Simulation summary

Sn2S3, neutral Sn vacancy (6-fold site) in a sheet, 30-atom cell by TASK -> calculated largest spacing between adjacent energy levels near the Fermi level 2.025 eV, calculated occupied-unoccupied gap 2.025 eV
potassium indium hydride (KInH) (R-3m), neutral indium monovacancy (V_In), 24-atom cell by HSE06 hybrid DFT -> calculated largest spacing between adjacent energy levels near the Fermi level 0.389 eV, calculated occupied-unoccupied gap 0.000 eV